First-principles data

1. B5PAs3Sb [No. 160], neutral interstitial Li atom (Li_i), 40-atom supercell, referenced to the pure elements: revTPSS (remark: doubtful: it includes the strain energy of another functional's geometry) energy of formation 1.0 eV
2. GaPd2Mg [No. 123], neutral interstitial H atom (H_i), simulation box of 32 atoms: HSE density of electronic states g(E) within roughly 0.4 eV on either side of the Fermi level 0.270 states/eV per atom
3. Hf4RhCu [P4/mmm]: mBEEF density of electronic states g(E) within roughly 0.4 eV on either side of the Fermi level 0.655 states/eV per atom
4. SnPb7Se3Te5 [No. 1], Na incorporated on the Pb sublattice (Na_Pb) (site 2 of 7), 1/14 substitution: GGA-PBEsol substitution energy E_sub -0.6 eV
5. MgLa2Zn [Fm-3m], (110) surface, 8.0 Å film: r²SCAN density of electronic states g(E) within roughly 0.2 eV on either side of the Fermi level 0.851 states/eV per atom
6. Sn4CuAuCo2 [No. 164]: SevenNet-0 (machine-learned potential) compression modulus 98 GPa
7. V5CrC4 [Cm]: GGA-PBEsol cell volume per atom 9 Å³ per atom
8. SnCu2P2(10-11) surface [No. 164], thickness t = 8.8 Å: r²SCAN vacuum work function 4.5 eV
9. Ni3Co8 [No. 12]: HSE (remark: doubtful: it includes the strain energy of another functional's geometry) formation energy per atom -0.1 eV per atom
10. SrCa4Au2 [P21/m], (100) surface, 7.6 Å film: HSE computed bandgap energy 0.0 eV
11. Pd3Co3Fe [No. 44]: PET-OMat-S (machine-learned potential) cell volume per atom 13 Å³ per atom
12. Nb5B2P [No. 140]: HSE formation energy per atom -0.9 eV per atom
13. Cr2Nb2VTi2 [No. 12]: mBEEF density of electronic states g(E) within roughly 0.4 eV on either side of the Fermi level 1.304 states/eV per atom
14. LuPO4 [I41/a], (001) surface, 8.2 Å film: HISS electron affinity 1.6 eV
15. Hg2Pd2La [No. 69]: BEEF-vdW density of electronic states g(E) within roughly 0.4 eV on either side of the Fermi level 0.594 states/eV per atom
16. Ni4CoFe5, (110) thin film, ~8 Å thick ({310} of the parent tetragonal lattice): HSE net spin moment 2.1 μB/atom
17. Y3La5S8 [No. 166]: HSE computed largest gap near E_F 1.692 eV, computed ε(lowest unoccupied) − ε(highest occupied) 0.000 eV
18. Co4MoNbTi6 [No. 139]: WC (remark: doubtful: it includes the strain energy of another functional's geometry) Ti3MoCo2–Ti3NbCo2 mixing energy (P4/mmm endmembers as reference) 11.82 meV per atom
19. ilmenite-type MgGeO3 [R-3], Mn substituting for Mg, 1 in 8: r²SCAN substitution energy E_sub 2.4 eV
20. Cs3RbSc4S8 [R3m]: WC (remark: doubtful: it includes the strain energy of another functional's geometry) CsScS2–RbScS2 mixing energy (R3m endmembers as reference) 2.995 meV per atom
21. ZnPt2MgSr(100) surface [No. 119], thickness t = 8.3 Å: r²SCAN vacuum work function 3.5 eV
22. AgPd3O6 [No. 65]: r²SCAN volumetric mass density 7.571 g/cm3, mean NN distance 2.018 Å, a-axis length 7.260 Å, lattice parameter b 10.22 Å, length of lattice vector c 3.093 Å, Pd–neighbour distance averaged over the 4 closest atoms 1.997 Å
23. NiPt2Fe2Mn [No. 123]: GGA-PBEsol (remark: not the ground state) cell volume per atom 13 Å³ per atom
24. Ta4W4Mo3 [C2/m]: EAM (force field) (remark: without LO-TO splitting) ω_max(Γ) 240 cm-1
25. VP [I41md], (100) surface, 14.1 Å film: DFT-LDA vacuum work function 4.9 eV
26. GeSb2Te4 (GST124) [No. 166], (10-11)-oriented surface, thickness t = 3.7 Å: GGA-PBEsol density of electronic states g(E) within roughly 0.2 eV on either side of the Fermi level 0.577 states/eV per atom
27. Ga5Sc4Ca [No. 123]: r²SCAN cell volume per atom 20 Å³ per atom
28. PtSnO4(100) surface [No. 65], thickness t = 6.5 Å: DFT-LDA ionization energy 6.7 eV
29. BiInTi4N2 [No. 187]: rev-vdW-DF2 density of electronic states g(E) within roughly 0.4 eV on either side of the Fermi level 0.637 states/eV per atom
30. Ni2TeSe3, neutral Te vacancy (V_Te) in a sheet, 36-atom supercell, referenced to the pure elements: r2SCAN+rVV10 energy of formation 0.4 eV
31. Ti5Te4 [I4/m], Co substituting for Ti (7-fold site), 1 in 15: optPBE-vdW substitution energy E_sub 1.1 eV
32. AlAgBaH6 [No. 216], Cd incorporated on the Al sublattice (Cd_Al), 1/4 substitution: DFT-LDA density of electronic states g(E) within roughly 0.4 eV on either side of the Fermi level 0.093 states/eV per atom